Calculated properties

Task: estimate the LAK on r2SCAN geometries result for a Ga atom (bonded to 4 O; 3.33 Å from the defect) at interstitial H (charge -1; as H on metal; nearest metals Zn at 1.7 Å, Zn at 1.8 Å, In at 2.2 Å, Zn at 2.5 Å and In at 3.2 Å) in amorphous form of InGaZnO₄ (remark: such values missed their lab check; a learned potential made the glass; usually not the lowest form at this charge).
Answer: ⁷¹Ga quadrupolar coupling constant C_Q 17.6 MHz